DFT results

According to LAK + Landauer transport, the S-decorated Σ3(110) twist GB in bcc-Mo (replacing Mo, 1.19 solute atoms per nm²) (remark: the same calculation in r2SCAN missed its lab check on pure metals' clean boundaries; may not be converged) has an increase in resistance-area product over the clean boundary of 0.215 fΩ m², a resistance–area product (RA) of 1.01 fΩ m², an average reflection probability R of 52.8 % and a G/A (Landauer) of 0.5248 ×10¹⁵ S/m².